DFT results

MACE-MPA-0 (machine-learned potential) gives MoW2Rh5 in Amm2 a bulk modulus K of 306 GPa.
SevenNet-l3i5 (machine-learned potential) gives AlGaIn₂PSb₃ in Cm, no. 8 a bulk modulus K of 44 GPa.
SevenNet-l3i5+D3(BJ) (machine-learned potential) gives SnTe₄Zn₂ in I4̄, no. 82 a bulk modulus K of 38 GPa.
PBEsol gives Cu2ZnSnSe2S2 in Pmn21 a bulk modulus K of 72 GPa.
PBEsol gives AgInSb in P4/nmm, no. 129 a bulk modulus K of 66 GPa.
PBEsol predicts that CHf₂N₃Ta₂ in P3m1, no. 156 has a bulk modulus K of 307 GPa.
PBEsol gives BeMgSe₆Zn₄ in P3m1, no. 156 a bulk modulus K of 63 GPa.
optB86b-vdW predicts that Ir4N in Pm-3m has a bulk modulus K of 317 GPa.
HSE06 gives Au₃In₃Pd₂ in P6̄2m, no. 189 a bulk modulus K of 117 GPa.
PBEsol predicts that CdHgSe₄Zn₂ in P3m1, no. 156 has a bulk modulus K of 56 GPa.
PBEsol predicts that BiCa₃Cd₆Sb₂ in C2/m, no. 12 has a bulk modulus K of 49 GPa.
PET-OMat-S+D3(BJ) (machine-learned potential) predicts that CdMgSSe₂Zn in Cc, no. 9 has a bulk modulus K of 56 GPa.
PET-OMAD-S (machine-learned potential) gives N₂NbTa in Pmc2₁, no. 26 a bulk modulus K of 232 GPa.
PET-MAD-S 1.6 (machine-learned potential) gives AgTl2GaF6 in P-3m1 a bulk modulus K of 19 GPa.
HSE06 predicts that AuCs₂F in R3̄m, no. 166 has a bulk modulus K of 13 GPa.
PET-OMat-S (machine-learned potential) gives Mg2InAl3O8 in R-3m a bulk modulus K of 162 GPa.
MACE-MPA-0 (machine-learned potential) predicts that AgCa₄Mg in P4/mmm, no. 123 has a bulk modulus K of 22 GPa.
PET-OMAD-S (machine-learned potential) gives Si₅Sn in P3m1, no. 156 a bulk modulus K of 76 GPa.
MACE-MPA-0 (machine-learned potential) gives Zr2Pt3Al in R-3m a bulk modulus K of 179 GPa.
PBEsol predicts that AgAl3P2Te2 in P-4m2 has a bulk modulus K of 66 GPa.
HSE06 gives AlCo₄Nb in F4̄3m, no. 216 (remark: doubtful) a bulk modulus K of 120 GPa.
PBEsol predicts that NiO₄Pd₃ in Fmmm, no. 69 has a bulk modulus K of 189 GPa.
PBEsol predicts that Pb₄SSe₃ in Pmmm, no. 47 has a bulk modulus K of 55 GPa.
PET-MAD-S 1.6+D3(BJ) (machine-learned potential) gives O₆Sc₂Sr₃ in I4/mmm, no. 139 a bulk modulus K of 110 GPa.